Simulation summary

1. zinc-blende ZnSe [F-43m], Sn on Se's site, neutral, 2 unpaired electrons, 1e20 defects/cm³: r2SCAN + T-matrix and Boltzmann transport (remark: this method missed its lab check; leaves out scattering by the defect's spin or reorientation; rough, as its electronic state depends on the k-points; rough, as a distortion around the defect is nearly unstable) lattice thermal conductivity at 200 K 10.3 W/(m K), lattice thermal conductivity at 400 K 6.46 W/(m K), lattice thermal conductivity at 600 K 4.62 W/(m K)
2. an extra C atom in amorphous Ru72B28, in one cell, at the highest saddle of the easiest endless path, with nearby atoms Ru 1.87, Ru 1.91, Ru 1.96, Ru 2.22 Å away: r²SCAN (remark: a learned potential made the glass) Bader charge of C -0.63 e, rough partial volume of C 9.1 Å³, largest displacement of a host atom (one of Ru) 0.79 Å
3. amorphous indium gallium zinc oxide with an atomic ratio of In:Ga:Zn = 3:2:1, O atom (of a hydroxyl; neighbours Ga at 1.92 Å (which has 4 O), In at 2.17 Å (6 O), In at 2.46 Å (6 O); H at 0.998 Å; 1.0 Å from the defect) at interstitial H (charge +1; as a hydroxyl; nearest metals Ga at 2.5 Å, In at 2.6 Å, Ga at 2.6 Å, In at 2.7 Å and In at 2.8 Å), broadening of 1 eV, energy axis shifted so the ZnO peak matches experiment: r2SCAN with half a core hole (remark: such values missed their lab check; a learned potential made the glass) onset of the O K-edge absorption (where the cross-section reaches 0.25 Mb) 534.09 eV, centroid of the O K-edge absorption (over 528 to 548 eV) 540.24 eV, peak energy of the O K-edge absorption (1st of 2 peaks) 536.1 eV, peak energy of the O K-edge absorption (2nd of 2 peaks) 540.6 eV
4. zinc-blende AsGa [F-43m], Ga antisite on the As site adjacent to N at the As position, charge +1, spin 1/2, about C1 symmetry, nucleus: As with 4 Ga at 2.45 to 2.47 Å, 3.83 Å from the atom with the most spin: HSE06 (remark: the isotropic part lacks core polarization; in a test radical the isotropic part was over 25% off the all-electron value) principal ⁷⁵As hyperfine value (smallest in size) 9.70 MHz, principal ⁷⁵As hyperfine value (middle in size) 13.3 MHz, principal ⁷⁵As hyperfine value (largest in size) 64.2 MHz
5. quartz (O2Si) [P3221], C at the O position adjacent to a Li interstitial defect, net spin moment: 1 μB for charge 0, 0 μB for charge -1: HSE06 transition level above valence band (0/-1) 4.33 eV, transition level below conduction band (0/-1) 3.49 eV
6. Ir [Fm-3m], random substitution of iridium by zinc, 12.0 for every 100 atomic sites of the perfect crystal: PBEsol root-mean-square displacement of the atoms from their lattice sites 0.02 Å, largest principal strain against the perfect crystal at equal volume (in any cell, uncertain by up to 2 points) 0.1 %
7. InAlP2 (P-4m2) with O on 1.56% of the P sites (3.4×10²⁰ cm⁻³), ordered alloy, periodic array of neutral dopants, at the undoped r2SCAN lattice: r²SCAN (remark: not checked against measurements) mean linear lattice strain if the cell were freed -0.175 %, lattice strain along c if the cell were freed 0.247 %, lattice strain perpendicular to c if the cell were freed -0.385 %, linear lattice strain per dopant density -5.13 Å³, calculated change in the band gap from the dopants' lattice strain alone -0.031 eV
8. indium gallium oxide (amorphous, 3 In per 1 Ga), O atom (bonded to 2 In and 1 Ga; to 3 In and 1 Ga without the defect; 3.27 Å from the defect) at interstitial H (charge +1; as a hydroxyl; nearest metals In at 2.7 Å, In at 2.7 Å, In at 2.8 Å, In at 2.9 Å and In at 3.0 Å): r²SCAN (remark: not checked against measurements; a learned potential made the glass; includes a lasting rearrangement of the glass; without the cell's charged background, about 0.2 eV higher per unit of positive charge; with the core hole its sign may differ) initial-state O 1s binding-energy shift (relative to its element's mean in the defect-free film) -0.30 eV, initial-state O 1s binding-energy shift (relative to the same atom without the defect) -0.44 eV
9. β-Ga2O3 [C2/m], Tc on Ga's site, charge +1, spin 3/2, on the Ga site with 6 O at a mean 2.00 Å, about Cs symmetry, nucleus: Ga with 4 O at 1.82 to 1.89 Å, 3.45 Å from the atom with the most spin, mean of 2 alike: r2SCAN on HSE06 geometries (remark: the isotropic part lacks core polarization; in a test radical the isotropic part was over 25% off the all-electron value) isotropic ⁶⁹Ga hyperfine coupling a 11.6 MHz, axial ⁶⁹Ga hyperfine coupling b (A∥ = a + 2b) 0.86 MHz
10. amorphous indium gallium zinc oxide with an atomic ratio of In:Ga:Zn = 4:1:1, O atom (bonded to 2 In and 1 Ga; 3.95 Å from the defect) at an O vacancy with one H 4.1 Å away (charge -1; as H on metal; the missing O was bonded to 3 In and 1 Ga; the metals nearest to the vacant site are In at 1.6 Å, In at 1.7 Å, In at 2.5 Å, In at 3.3 Å and In at 3.4 Å): r²SCAN (remark: not checked against measurements; a learned potential made the glass; it may ionize in a larger cell; metals trap two of the electrons, and in HSE06 such forms are almost never as stable as charge +1; without the cell's charged background, about 0.2 eV higher per unit of positive charge; with the core hole its sign may differ) initial-state O 1s binding-energy shift (relative to its element's mean in the defect-free film) -0.33 eV, initial-state O 1s binding-energy shift (relative to the same atom without the defect) -0.56 eV
11. beta-N4Si3 [P63/m], C at the Si position adjacent to C at the Si position, M_tot = 1 μ_B at q = -1, M_tot = 0 μ_B at q = -2, metastable state at q = -2: DD-r2SCAN (remark: one charge is never the lowest (negative U)) transition level above valence band (-1/-2) 5.29 eV, transition level below conduction band (-1/-2) 1.66 eV
12. diffusion of the pair of substitutional S and a vacancy on Si sites along the (103)[010] symmetric tilt grain boundary in C11b MoSi2: RPBE (remark: not checked against measurements) segregation energy from the same defect in bulk MoSi2 (negative if bound) -1.26 eV
13. Si/ZrN(100) (single adatom, bare surface): RPBE (remark: the same calculation in r2SCAN+rVV10 missed its lab check on barriers; the program warned about an electronic state) hopping diffusion barrier in the easiest direction 1.820 eV
14. Cl_ad on the (111) face of Rh, 1.8 Cl/nm², most stable site: rev-vdW-DF2 (remark: this method missed its lab check on pure metals) adsorption energy (Cl taken from gaseous HCl minus ½ H2, negative if exothermic) -1.35 eV
15. Co/Ag(100) (single adatom): transition-state theory on RPBE with r2SCAN+rVV10's prefactor (remark: the same calculation in r2SCAN+rVV10 missed its lab check on barriers; the prefactor is assumed, and may be tenfold off) rate per path of exchange with a surface atom (25 °C) 1.9e+07 s⁻¹, rate per path of exchange with a surface atom (100 °C) 2.2e+08 s⁻¹, rate per path of exchange with a surface atom (250 °C) 3.6e+09 s⁻¹, rate per path of exchange with a surface atom (400 °C) 1.7e+10 s⁻¹
16. a shorted capacitor of tetragonal (P4mm) BaTiO3 (001) between Ag(001) electrodes, 17 cation planes thick, ending in TiO2, fcc Ag strained to fit the film, abrupt single-domain model: PBEsol in Quantum ESPRESSO on r2SCAN+rVV10 geometries (remark: the same calculation in HSE06 missed its lab check; sensitive to the k-mesh; sensitive to spin; carriers spilled into the film in r2SCAN+rVV10, so barriers and fields reflect a pinned band edge, not the interface) electron barrier (interface that the polarization points away from) -0.21 eV, electron barrier (interface that the polarization points toward) -0.29 eV, hole barrier (interface that the polarization points away from) 2.01 eV, hole barrier (interface that the polarization points toward) 2.09 eV